Simulation summary

| Formula | Space group | System | Functional | Remark | Result |
|---|---|---|---|---|---|
| MgZn2-type TmRu2 | - | - | r2SCAN meta-GGA | - | density 11.98 g/cm³; energy above competing phases -97 meV/atom; states at Fermi level 1.03 per eV per atom |
| Ti2VO4 | C2/c | - | r²SCAN+U with independent particles and r²SCAN+U's gap | - | spread of the onset of absorption between polarisations 0.04 eV; electronic permittivity by independent particles 6.69; absorption coefficient at 589 nm 24.79 per μm; limiting solar efficiency of a film 50 nm thick 18.6 % |
| Sr2Ta5O9 | P4/mmm | - | G0W0@r²SCAN | - | narrowing of the bands at the Fermi level by G0W0 from r2SCAN 0.00 %; occupied bandwidth by G0W0 from r2SCAN 10.47 eV; quasiparticle weight Z at the Fermi level by G0W0 from r2SCAN 0.669 |
| Ti3P-type Ta3Si(110) surface | - | - | r2SCAN meta-GGA | - | surface energy 2.43 J/m² |
| Cs2SiS3(20-1) surface | C2/m | - | r²SCAN+rVV10 | - | surface energy 0.26 J/m² |
| Nb5Ge3C | P63/mcm | - | r2SCAN meta-GGA | - | net magnetic moment 0.00 μB per atom |
| SrWN3 | P21/c | temperature: 300 | r2SCAN meta-GGA | - | lattice thermal conductivity along c at 300 K by the Boltzmann equation in r2SCAN 4.29 W/(m K) |
| NaAlTi3O8 | Cm | - | r2SCAN meta-GGA | - | net magnetic moment 0.00 μB per atom |
| Th2PbC | R-3m | - | r2SCAN meta-GGA | - | net magnetic moment 0.00 μB per atom |
| Ag3Cu3P2S8(011) surface | P1 | - | r²SCAN+rVV10 | - | surface energy 0.38 J/m² |
| W3Si4 | I4/mmm | - | r2SCAN meta-GGA | metallic, and in good metals electrons carry most of the heat | electronic thermal conductivity by Wiedemann Franz at 300 K 37.00 W/(m K); Debye mean of the sound speeds 4.50 km/s; highest sound speed in any direction 6.99 km/s; lowest sound speed in any direction 3.34 km/s; acoustic impedance of a polycrystal 76.2 MRayl; least lattice thermal conductivity at 300 K by Cahill's model 1.19 W/(m K) |
| Ti2TaGe2(221) surface | P4/mbm | - | r2SCAN meta-GGA | - | work function 4.25 eV |
| La3BiO2 | I4/mmm | - | r2SCAN meta-GGA | - | ratio of the second-greatest to the greatest of the three principal plasma energies 1; share of sunlight that a flat surface absorbs 58 %; transmittance of daylight through a film 10 nm thick 59 %; plasmonic quality −ε1/ε2 at 633 nm 0.00; reflectance at 633 nm 18 %; contrast of the reflectance between polarisations at 633 nm 1 points |
| Sr2Ni(SeO3)3 | P-1 | - | r²SCAN+U | - | net magnetic moment 0.00 μB per atom |
| Cu2ZnSiSe2S2 | C2 | - | HSE06 with spin-orbit coupling where it matters, at 300 K | - | density-of-states mass of the electrons in HSE06 0.20 mₑ |
| RbUO3 | Pm-3m | - | r²SCAN+rVV10 | - | calculated band gap 1.63 eV |